monoclinic LaPr₂NdN₄ (P2/m, monoclinic) was studied in r²SCAN, where its distance to the next valence band equals 0.00 eV.

Within r2SCAN+U, Gd2W2O7 (I41/a) is found to have a magnetisation of 1.49 T.

Within r²SCAN, triclinic Mg₄TiN₄ (P1̄, triclinic) is found to have an elastic constant (C45) of 12.5 GPa, an elastic constant (C46) of -2.8 GPa and an elastic constant (C56) of 0.3 GPa.

Within r²SCAN, tetragonal TiSb₂ (I4/mcm, tetragonal) is found to have a field gradient Vzz (Ti) of -2.45 ×10²¹ V/m², a field gradient's asymmetry (Ti) of 0.00, a quadrupole coupling size (Ti) of 14.6 MHz, a highest NQR line (Ti) of 3.14 MHz, a field gradient Vzz (Sb) of -19.4 ×10²¹ V/m² and a field gradient's asymmetry (Sb) of 0.37.

Within r²SCAN, orthorhombic SrMg₂In₆ (Immm, orthorhombic) is found to have a quadrupole coupling size (Mg) of 3.07 MHz and a highest NQR line (Mg) of 0.921 MHz.

Within r²SCAN, orthorhombic ZrGaSb (Fdd2, orthorhombic) is found to have a states at Fermi level with spin-orbit coupling of 0.31 per eV per atom.

C12H9BrN2O2S (P-1) was studied in r2SCAN+rVV10 shifted to the HSE06 gap, where its onset of direct absorption at 1 per μm equals 3.53 eV, its calculated onset above band gap equals 0.13 eV, its onset of direct absorption at 10 per μm equals 3.63 eV, its direct absorption at 589 nm equals 0.00 per μm and its efficiency of an ideal solar cell 0.5 μm thick by direct absorption equals 1.1 %.

TlAgTiTe3 (P21/m) was studied in r2SCAN+rVV10, where its nearest neighbours (Ti–Te) equals 2.72 Å, its nearest neighbours (Ag–Te) equals 2.73 Å and its nearest neighbours (Tl–Te) equals 3.39 Å.

Within r²SCAN, tetragonal Mg₃Ga₁₂Al (P4/mmm, tetragonal) is found to have an energy of formation of 0.00 eV per atom.

Within r²SCAN, monoclinic La₃Sc₇Pt₄ (C2/m, monoclinic) is found to have a states at Fermi level with spin-orbit coupling of 1.10 per eV per atom and a cohesive energy with spin-orbit coupling of 5.11 eV/atom.

La3InSn6 (Cmmm) was studied in r²SCAN, where its states at the Fermi level equals 0.49 per eV per atom.

hexagonal GdNiAl (P6̄2m, hexagonal) was studied in r²SCAN, where its interband ε2 (0.5 eV) equals 73, its interband ε2 (0.75 eV) equals 59, its interband ε2 (1 eV) equals 31, its interband ε2 (1.25 eV) equals 22, its interband ε2 (1.5 eV) equals 22 and its interband ε2 (2 eV) equals 21.